Ge5 Pb1 Se6 in P-62m by r²SCAN+rVV10 (remark: doubtful: the cell and its end members may not have kept one structure) → enthalpy of mixing ΔH_mix from the P63/mmc end members PbSe and GeSe 14.51 meV per atom